DFT results

Formula  Symmetry  Case  Method  Net moment [μB per atom]
MnCoPt3Pd3  P-4m2  on the lattice of MnCoPt3Ni3  WC  0.9